Task: estimate the r2SCAN+rVV10 result for Cs2 Na1 Sb1 (P6<sub>3</sub>/mmc).
Answer: electron density of states mass 0.20 m_e, effective density of conduction states at 300 K 2.2e+18 per cm³, distance to the next conduction band 1.35 eV, hole mass 3.3 m_e, hole density of states mass 11 m_e and effective density of valence states at 300 K 9.3e+20 per cm³

Task: estimate the r2SCAN meta-GGA result for Ac1 Na3 S6 Y2 (C2/m).
Answer: electron density of states mass 1.1 m_e, effective density of conduction states at 300 K 2.8e+19 per cm³, distance to the next conduction band 0.41 eV, hole mass 1.6 m_e, hole density of states mass 4.6 m_e and effective density of valence states at 300 K 2.5e+20 per cm³

Q: What does r2SCAN+U give for Ag2 Br6 Ce1 Tl1 (R3)?
A: The electron density of states mass is 37 m_e, the effective density of conduction states at 300 K is 5.6e+21 per cm³, the distance to the next conduction band of its spin is 0.00 eV, the distance to the conduction bottom of the other spin is 0.62 eV, the hole mass is 10 m_e and the hole density of states mass is 14 m_e.

Q: What does r2SCAN+U give for Co1 Mg2 O8 V2 (Cmce)?
A: The electron density of states mass is 6.7 m_e, the effective density of conduction states at 300 K is 4.3e+20 per cm³, the distance to the next conduction band of its spin is 0.00 eV, the distance to the conduction bottom of the other spin is 0.01 eV, the hole mass is 3.7 m_e and the hole density of states mass is 3.4 m_e.